With SG4, we obtain for Ti2V2Si2C in Cm (remark: doubtful: it includes the strain energy of another functional's geometry) an alloy formation enthalpy from the C2/m parent compounds Ti2V2C3 and Ti2V2Si3 of 73.15 meV per atom. Calculations on Ti substituting for Y (site 2 of 2) in CaY2ZrO6 in R3 (1 in 8) with r2SCAN+D3(BJ) yield a theoretical largest energy gap near the Fermi level of 3.294 eV and a theoretical energy gap between occupied and unoccupied states of 0.793 eV. Calculations on the Co-Pt-Ni compound Co2PtNi2 in C2/m with PBEsol yield a polycrystalline longitudinal sound velocity of 5.536 km s⁻¹, a polycrystalline transverse sound velocity of 2.921 km s⁻¹ and a Debye temperature from elastic constants of 431.4 K. With r2SCAN, we obtain for Ti3Ni3Ge2Si in P-62m a DOS near E_F (about ±0.2 eV) of 0.626 states/eV per atom. Calculations on nickel replacing silicon (Ni_Si) in ruthenium silicide (Ru2Si) in Pnma (1 of 8 replaced) with PET-OMat-S (machine-learned potential) yield a substitution energy of 2.00 eV. With HISS, we obtain for a (100)-oriented In3Al2P2As3 surface in Imm2 (thickness t = 4.1 Å) a theoretical direct gap E_g,dir of 2.751 eV. Calculations on the (11-20) surface of Al2PAs in P-6m2 (9.1 Å film) with PET-OMAD-S (machine-learned potential) yield a γ_surf of 0.47 J/m². With HSE06, we obtain for the (001) facet of niobium vanadium carbide (Nb2VC2) in C2/m (thickness t = 22.1 Å) (remark: doubtful: it includes the strain energy of another functional's geometry) a γ_surf of 2.79 J/m². Calculations on barium replacing titanium (Ba_Ti) in cubic Laves phase TiCo2 (1 of 8 replaced) with optB86b-vdW yield a DOS near E_F (about ±0.4 eV) of 1.372 states/eV per atom. Calculations on the Au-In-Bi compound AuInBi in C2/m with r2SCAN yield a Debye temperature from elastic constants of 113.2 K. Calculations on the (10-10) facet of Sr-Ru-Ga compound Sr2RuGa3 in P63/mmc (thickness t = 5.0 Å) with PBEsol yield a vacuum work function of 2.36 eV. With MACE-MPA-0 (machine-learned potential), we obtain for CuGaSnSiO6 in R3 a c44 of 43.58 GPa, a highest zone-center phonon frequency of the computed cell of 668.1 cm-1, an alloy formation enthalpy from the R3 parent compounds CuGaSn2O6 and CuGaSi2O6 of -8.760 meV per atom, an isotropic Poisson ratio (VRH) of 0.328, a polycrystalline longitudinal sound velocity of 6.602 km s⁻¹ and a polycrystalline transverse sound velocity of 3.340 km s⁻¹.